Calculated properties

monoclinic hafnium oxide, nearest-neighbor Sr_Hf–Sr_Hf pair
functional: DFT-r2SCAN
remark: the host may rearrange around Sr_Hf–Sr_Hf(-2); the host may rearrange around Sr_Hf(0)
binding energy (positive if they attract) (Sr_Hf(-2) + Sr_Hf(0) → Sr_Hf–Sr_Hf(-2)): 1.21 eV